Calculated properties

According to DFT-r2SCAN, CuBe2AlS4 (Pmn21) has a r2SCAN-calculated ε_inf of 5.49.
At the r2SCAN+U level, Zn2Mn3O8 (No. 166) shows a compression modulus of 155 GPa.